Simulation summary

ordered In0.5Ga0.5N (I-42d, #122) by r²SCAN+rVV10 → elastic shear modulus 78 GPa, E-modulus 203 GPa